First-principles data

chlorinated rutile TiO2(110), with 2.6 terminal Cl and 2.6 bridging Cl per nm², surface Ti atom (bonded to 5 O and Cl; 2.7 Å below the adsorbate-free surface's top heavy atom) beside reacted F2 (split into 2 × F (on Ti)), coverage 0.87 per nm²
functional: r2SCAN ΔSCF on r2SCAN+rVV10 geometries
remark: its lab check passed, but had no case like this; the substrate's Ti line converged slowly; other products may be lower; less sure, as electrons probably drifted into a level that the hole pulls down; less sure for a transition metal in a compound
Ti 2p3/2 binding energy shift relative to the substrate peak: -0.20 eV
final-state term of ΔEB(Ti 2p3/2) relative to the substrate peak: 0.12 eV

TiN(111) with a complete NH monolayer at the would-be N positions, Ti atom (in I3Ti; bonded to 3 I, and to 3 N of the surface) of the adsorbed product of the step N-H* + TiI4 → N-TiI3* + HI, at a coverage of 1.08/nm²
functional: r2SCAN ΔSCF on r2SCAN+rVV10 geometries
remark: not checked against measurements; an idealized termination; the product may have lower forms; less sure for a transition metal in a compound
core-level Ti 2p3/2 binding-energy shift (relative to Ti bonded to 4 I in gaseous titanium tetraiodide, after adding the adsorbate-free surface's work function): -5.23 eV
initial-state part of the Ti 2p3/2 shift (relative to Ti bonded to 4 I in gaseous titanium tetraiodide, after adding the adsorbate-free surface's work function): -2.71 eV
final-state (screening) part of the Ti 2p3/2 shift (relative to Ti bonded to 4 I in gaseous titanium tetraiodide, after adding the adsorbate-free surface's work function): -2.52 eV

bare C54-phase TiSi2(001), Ti atom (in C9H24N3Ti; bonded to 3 N, and to 2 Si and Ti of the surface) of reacted Ti(NEtMe)4 (split into C9H24N3Ti (on Si and Ti) and C3H8N (on Ti)), at a coverage of 0.64/nm²
functional: r2SCAN ΔSCF on r2SCAN+rVV10 geometries
remark: not checked against measurements; the thin slab distorts; the surface is metastable, as it has a lower form; other products may be lower; less sure for a transition metal in a compound
core-level Ti 2p3/2 binding-energy shift (relative to Ti bonded to 4 N in gaseous Ti(NEtMe)4, after adding the adsorbate-free surface's work function): -1.95 eV
initial-state part of the Ti 2p3/2 shift (relative to Ti bonded to 4 N in gaseous Ti(NEtMe)4, after adding the adsorbate-free surface's work function): 0.83 eV
final-state (screening) part of the Ti 2p3/2 shift (relative to Ti bonded to 4 N in gaseous Ti(NEtMe)4, after adding the adsorbate-free surface's work function): -2.78 eV